Simulation summary

formula; case; method; remark; ΔE_B(Zn 2p) with respect to the pristine-film Zn average [eV]
non-crystalline InGaZnO4; "Zn atom (neighbours O at 1.89, 1.95 and 1.99 Å; H at 1.75 Å; nearest metal Ga at 2.97 Å; 1.75 Å from the defect) at an O vacancy holding one H (charge +1; as H on metal; the missing O was bonded to 1 In and 2 Zn; nearest metals Zn at 2.0 Å, In at 2.1 Å, Zn at 2.3 Å, Ga at 2.8 Å and Ga at 3.0 Å)"; r2SCAN ΔSCF; "not checked against measurements; a learned potential made the glass; without the cell's charged background, about 0.2 eV higher per unit of positive charge"; 0.22